DFT results

Crystal, System, Method, Remark, Result
Ir(CH2CHCHCH2)Cp adsorbed on Ir(211) precovered with 1.6 (Cp) per nm², 1.82 nm² cell, RPBE//rev-vdW-DF2, the same calculation in rev-vdW-DF2 missed its lab check on clean surfaces, formation energy (against Ir(CH2CHCHCH2)Cp(g)) -1.47 eV; change in adsorption energy from the clean surface (positive if weaker) 0.37 eV
NiCp adsorbed on Al-terminated Ni2Al3(10-11), -, optB88-vdW//rev-vdW-DF2, the same calculation in rev-vdW-DF2 missed its lab check, "formation energy (against Ni(s), CH4(g) and H2(g)) 3.50 eV"
interstitial Si near the interface of HfO2/SiO2 on Si(001), "1.3 Å into the amorphous HfO2 from interface 2, the first interface of SiO2 with HfO2, bonded to 1 Hf + 3 O at charge +2, bonded to 3 O + 1 Si at charge 0, Fermi level at the VBM of Si, against Si", HISS, one site in one model; includes a wider rearrangement of the stack; its depth differs with its charge; not checked against measurements, formation energy (charge +2) 0.14 eV; formation energy (charge +1) 1.34 eV
"RuO(CH2CHCHCH2)* on O-precovered Ru(10-15), 8.9 O nm⁻²", 1.35 nm² cell, optB88-vdW//rev-vdW-DF2, "the same calculation in rev-vdW-DF2 missed its lab check on clean surfaces; the layer rearranges into a higher form than its reference, and a lower one may exist; the search may have missed a lower arrangement of the layer", "formation energy (against Ru(s), CH4(g), H2O(g) and H2(g)) 3.97 eV"